DFT results

We ran r²SCAN+D4 on β-As2Te3 (R-3m) and found that its computed isolated monolayer bandgap is 0.72 eV.
We ran r²SCAN+rVV10 on trigonal Si(BO3)Cl (P-3) and found that its computed isolated monolayer bandgap is 7.15 eV.
When rhombohedral WS2 is calculated with r²SCAN+D4, the computed isolated monolayer bandgap is 1.95 eV.
We ran rev-vdW-DF2 on tetragonal BiCdO2Cl (P4mm) and found that its computed isolated monolayer bandgap is 0.00 eV.
We ran r²SCAN+rVV10 on 3R-ZrCl2 (R3m) and found that its computed isolated monolayer bandgap is 1.19 eV.
We ran r²SCAN+rVV10 on orthorhombic PtTe2 (Pbca) and found that its computed isolated monolayer bandgap is 1.68 eV.
When trigonal ZrBrCl (P-3m1) is calculated with r²SCAN+rVV10, the computed isolated monolayer bandgap is 1.12 eV.
We ran rev-vdW-DF2 on orthorhombic LuOBr (Pmmn) and found that its computed isolated monolayer bandgap is 4.50 eV.
When RbKO (R-3m) is calculated with r²SCAN+rVV10, the computed isolated monolayer bandgap is 0.56 eV.
When BiSb (Cmc21) is calculated with r²SCAN+D4, the computed isolated monolayer bandgap is 0.14 eV.
When Mg(OH)2 (Cmc21) is calculated with r²SCAN+rVV10, the computed isolated monolayer bandgap is 4.60 eV.
When orthorhombic GeS (Pnma) is calculated with r²SCAN+D4, the computed isolated monolayer bandgap is 2.00 eV.